Computed values

[rVV10] ordered MoS0.25Se1.75 (Pm, No. 6), +1% uniaxial strain along [100] (remark: doubtful): electron effective mass = 0.69 mₑ
[GGA-PBEsol] β-lithium metatitanate, +1% biaxial strain in the (100) plane (remark: doubtful): electron effective mass = 1.68 mₑ
[GGA-PBEsol] InGa2Al3N6 (P3m1, No. 156), +2.25% shear strain between [1-100] and [0001]: electron effective mass = 0.25 mₑ
[GGA-PBE] high quartz (silicon dioxide): electron effective mass = 0.52 mₑ [experimental value: SiO2 (amorphous): electron mass = 0.5 m_e (film, tunnelling effective mass, thermally grown thin oxide, Fowler-Nordheim tunnelling)]
[PW91] rhombohedral aluminium carbide, -1.6% biaxial strain in the (0001) plane: electron effective mass = 0.35 mₑ
[GGA-PBEsol] GaAl2P3 (P3m1, No. 156), -1.5% biaxial strain in the (11-20) plane, other dimensions held: electron effective mass = 0.33 mₑ
[RPBE] Mg2HfTiO6 (Pmm2, No. 25): electron effective mass = 0.50 mₑ
[GGA-PBE] GeSi5N8 (I-4): electron effective mass = 0.83 mₑ
[r2SCAN+D3(BJ)] WMoSe2Te2 (P-6m2), +1.5% biaxial strain in the (0001) plane, other dimensions held (remark: doubtful: the gap is so narrow that the bands may be inverted): electron effective mass = 0.61 mₑ
[rev-vdW-DF2] Sc2Ge2Te5 (P-3m1): electron effective mass = 0.49 mₑ
[rev-vdW-DF2] CrAlO2Cl2 (Pmm2, No. 25), -1.5% uniaxial strain along [010] (remark: doubtful): electron effective mass = 1.86 mₑ
[r2SCAN+D3(BJ)-ATM] LiNbS3 (R3c, No. 161), -1.5% biaxial strain in the (0001) plane: electron effective mass = 0.78 mₑ